We ran band alignment (HSE06, as a correction to r2SCAN+rVV10) on Y3CoO6(21-34) (R-3, No. 148) (against: CdTe) (remark: about 0.6 eV less on a face of like energy) and found that its conduction-band discontinuity with respect to CdTe (HSE06 hybrid functional, lowest-energy surface) is 2.72 eV.